| Compound | System | Method | Vibrational frequency of C in the fixed host (lowest of three modes) [cm⁻¹] | Vibrational frequency of C in the fixed host (middle of three modes) [cm⁻¹] | Vibrational frequency of C in the fixed host (highest of three modes) [cm⁻¹] |
|---|---|---|---|---|---|
| C occupying an interstitial site under the (131) surface of TiSi<sub>2</sub> in the C54 structure with mixed Si/Ti termination | axes chosen so that a < b < c, 1.4 carbon atoms per square nanometre, most stable site 2.15 to 4.3 Å down | rev-vdW-DF2 | 318 | 497 | 548 |